trigonal TiPtSe$_2$Te$_2$ (P$\bar{3}$m1), Rh incorporated on the Pt sublattice, substitution level 1/4 by r2SCAN+D3(BJ) -> length of lattice vector a 3.774 Å, cell length c 11.68 Å, mean distance between the dopant and its 6 nearest neighbours 2.621 Å, ΔV/V (per-atom volumes) -0.616 %
Al2InF9 (P-3m1) by PET-MAD-S 1.6 (machine-learned potential) (remark: doubtful: the cell and its end members may not have kept one structure) -> excess enthalpy over a mechanical mixture of Pm$\bar{3}$m AlF$_3$ and Pm$\bar{3}$m InF$_3$ 14.67 meV atom⁻¹
ScBN2 (C2/m), (110) surface, 7.8 Å film by BLYP -> theoretical band-gap energy 1.88 eV
monoclinic B$_2$Nb$_2$SO$_7$ (Cm) by DFT-PBEsol -> electron effective mass m* 1.83 m0